Compound  Case  Method  Remark  Harmonic wavenumber (intensity-weighted mean) [cm-1]
(101) surface of α-cristobalite SiO2 with 4.9 Q³ silanols/nm²  band of the bend of OH bonded to Si (mixed with the Si-O stretch of OH bonded to Si; 3 modes per cell) at the reacting site after the step O-H* + MoCl5 → O-MoCl4* + HCl, A_cell = 1.6 nm²  r2SCAN+rVV10  such values missed their lab check in r2SCAN+rVV10; the product may have lower forms  876